First-principles data

With PBEsol, we obtain for the (110) facet of V₈Ir [I4/mmm, tetragonal] (6.3 Å film) a work function of 4.9 eV. With HSE06, we obtain for the (110) facet of Hf₃Ru₂Pd [P4/mmm, tetragonal] (9.0 Å film) a density of states within about 0.2 eV of the Fermi energy of 0.554 states/eV per atom.